Simulation summary

MoPtNi₂ (I4/mmm, No. 139) / WC / density of states within about 0.2 eV of the Fermi energy 0.816 states/eV per atom / mean Fermi velocity ⟨v_F⟩ 3.413 10⁵ m/s
LaNiGe₂ (R-3m, No. 166) / HSE06 hybrid DFT / density of states within about 0.2 eV of the Fermi energy 0.272 states/eV per atom / mean Fermi velocity ⟨v_F⟩ 6.880 10⁵ m/s